Computed values

Crystal  Symmetry  Functional  Remark  ΔE_f [eV atom⁻¹]
trigonal Mo3WS7Se  P3m1  LDA  doubtful: it includes the strain energy of another functional's geometry  -1.02